Computed values

With optB88-vdW//rev-vdW-DF2, we obtain for the reaction CH3C(O)CHCCH2* + O* → CH3C(O)CHCCH* + OH* on the Mo(321) surface (remark: not checked against measurements) a ΔrE for separately adsorbed species of -0.15 eV.
With optB88-vdW//rev-vdW-DF2, we obtain for the surface reaction CH3C(C)CC(CH3)CO_ads → CH3C(C)CCCH3_ads + CO_ads over Ru(10-11) (remark: not checked against measurements) a ΔrE for separately adsorbed species of -0.37 eV.